Simulation summary

Crystal  Space group  System  Functional  Net spin on the atom (in its Voronoi cell) [electrons]  Net s spin on the atom (in its PAW sphere) [electrons]  Net p spin on the atom (in its PAW sphere) [electrons]  Net d spin on the atom (in its PAW sphere) [electrons]
diamond cubic Si  Fd-3m  interstitial Mn, charge +2, spin 5/2, about Td symmetry, nucleus: Si with 4 Si at 2.35 Å, 4.82 Å from the atom with the most spin, mean of 4 alike  HSE06  0.018  0.001  0.007  0.001